formula; symmetry; system; theory; remark; top zone-centre optical mode [1/cm]
Pd2PtAu; No. 123; on the lattice of Pd2CoAu; DFT-HSE06; without LO-TO splitting; 216
In3BP4; No. 25; -; DFT-PBEsol; without LO-TO splitting; 649
Hf2CuSn; No. 123; -; DFT-HSE06; without LO-TO splitting; 191
FrGe2F5; No. 139; -; PET-MAD-S 1.6 (machine-learned potential); without LO-TO splitting; 241